Calculated properties

Task: estimate the SevenNet-0 (machine-learned potential) result for a neutral Xe interstitial (Xe_i) in indium gallium sulfide In3GaS6 [R3, No. 146] (30-atom cell, from the pure elements) (remark: doubtful: the cells may differ in a second way, such as a distortion that only some of them made, so their differences needn't come from the stated change).
Answer: formation energy 2.49 eV

Task: estimate the PET-OMat-S (machine-learned potential) result for a neutral Ta-site vacancy (VTa) in hafnium tantalum selenide HfTaSe4 [P-3m1, No. 164] (24-atom cell, from the pure elements) (remark: doubtful: it includes the strain energy of another functional's geometry).
Answer: formation energy 2.92 eV

Q: What does DFT-r2SCAN give for a neutral Mg-site vacancy (VMg) in magnesium zinc oxide MgZnO2 [Cmmm, No. 65] (32-atom cell, from the pure elements)?
A: The formation energy is 8.80 eV.

Task: estimate the PET-OMat-S (machine-learned potential) result for a neutral Ge-site vacancy (VGe) in GeSiW [I4mm, No. 107] (27-atom cell, from the pure elements).
Answer: formation energy 1.67 eV

Q: What does PBE+D3(BJ) give for a neutral Te-site vacancy (VTe) in a sheet of Al2SeTe (36-atom cell, from the pure elements) (remark: doubtful: it includes the strain energy of another functional's geometry)?
A: The formation energy is 1.91 eV.

Task: estimate the PBE+D3(BJ) result for a neutral Cl vacancy in HfNCl [R-3m] (24-atom cell, from the pure elements).
Answer: formation energy 4.07 eV

Q: What does DFT-PBE give for a neutral N interstitial in Au [Fm-3m] (27-atom cell, from the pure elements) (remark: doubtful)?
A: The formation energy is 4.05 eV.

Task: estimate the DFT (LDA) result for a neutral Ti-site vacancy (VTi) in titanium tin selenide TiSnSe4 [P-3m1, No. 164] (24-atom cell, from the pure elements).
Answer: formation energy 5.17 eV